Computed values

Sr2PdAu3Bi4 (P-4m2, No. 115) / r2SCAN+rVV10 / E_form: -0.49 eV per atom
V3Cr3Si2 (Pmm2) / r2SCAN meta-GGA / E_form: -0.39 eV per atom
K2UPuN4 (P2/m) / r2SCAN meta-GGA / E_form: -1.13 eV per atom
Cu3Al (Pmmm, No. 47) / r2SCAN meta-GGA / E_form: -0.15 eV per atom; vs lab value: Cu3Al (phase not stated): formation enthalpy = -16.8 kcal/mol, or -0.182 eV/atom (298 K)
W3Ru3Pt2 (Pmmm, No. 47) / r2SCAN meta-GGA / E_form: -0.14 eV per atom
CuAsO4 (C2/c, No. 15) / r2SCAN meta-GGA / E_form: -0.96 eV per atom
NaLi6SbO6 (R-3m, No. 166) / r2SCAN meta-GGA / E_form: -1.99 eV per atom
Mg16Zn12Sn (Cm, No. 8) / r2SCAN meta-GGA / E_form: -0.07 eV per atom
Mg3ZrPt2 (Pmc21, No. 26) / r2SCAN meta-GGA / E_form: -0.78 eV per atom
Yb(IO3)3 (P21/c) / r2SCAN meta-GGA / E_form: -0.96 eV per atom; vs lab value: Yb(IO3)3 (phase not stated): formation enthalpy = -1.07 eV/atom (298.15 K)
YIrAl4Ge2 (R-3m) / r2SCAN meta-GGA / E_form: -0.69 eV per atom
Ni7GeAs2 (I4/mmm) / r2SCAN meta-GGA / E_form: -0.23 eV per atom
DyPt4In4 (P63/mmc, No. 194) / r2SCAN meta-GGA / E_form: -0.83 eV per atom
Cs2UF8 (Imm2, No. 44) / r2SCAN meta-GGA / E_form: -3.42 eV per atom
ZrSe2Br2 (C2/m, No. 12) / r2SCAN+rVV10 / E_form: -1.30 eV per atom
Ba7SiO4(BO3)3Br (P63mc, No. 186) / r2SCAN meta-GGA / E_form: -3.07 eV per atom
ScHfIn2 (Cmmm, No. 65) / r2SCAN meta-GGA / E_form: -0.39 eV per atom
β′-gadolinium molybdate / r2SCAN meta-GGA / E_form: -2.69 eV per atom
Sc2InGa2 (P4/mbm, No. 127) / r2SCAN meta-GGA / E_form: -0.64 eV per atom
CsZn3F9 (P6/mmm, No. 191) / r2SCAN meta-GGA / E_form: -2.30 eV per atom
La2Rh3AuGa4 (P-4m2, No. 115) / r2SCAN meta-GGA / E_form: -0.81 eV per atom
K4HfSe4 (P42/nmc, No. 137) / r2SCAN+rVV10 / E_form: -1.50 eV per atom
FrAm2F8 (C2/m, No. 12) / r2SCAN meta-GGA / E_form: -3.67 eV per atom
FeCo2Pt6 (Fmmm, No. 69) / r2SCAN meta-GGA / E_form: -0.23 eV per atom